Computed values

PBEsol on HSE06 geometries predicts that the C_{O}–Ga_{Al} complex in α-aluminium oxide [R-3c] (defect charge +1, electron spin 1/2, point symmetry ~C1) (remark: this charge is never the stable one) has a combined contribution of all aluminum atoms to the net spin magnetisation of 0.08 electrons, a combined contribution of all carbon atoms to the net spin magnetisation of 0.61 electrons, a combined contribution of all gallium atoms to the net spin magnetisation of 0.03 electrons and a combined contribution of all oxygen atoms to the net spin magnetisation of 0.28 electrons.